Simulation summary

When a neutral vacant silicon site in chalcopyrite magnesium silicon phosphide (32-atom host supercell) is calculated with HSE06@PBE, the calculated largest spacing between adjacent energy levels near the Fermi level is 1.608 eV and the calculated energy separation between the highest filled and lowest empty states is 1.608 eV. Experiment gives undoped MgSiP2 (chalcopyrite, I-42d) a band gap of 2.03 eV.